Crystal; Space group; Case; Method; Bond length H-N (at the defect) [Å]; Distance H···N (to the nearest acceptor that the defect's H faces) [Å]
boron nitride; F-43m; H-Mg pair (H_i–Mg_B), charge 0, nearly C3v symmetry; RPBE at r²SCAN's lattice; 1.000; 1.704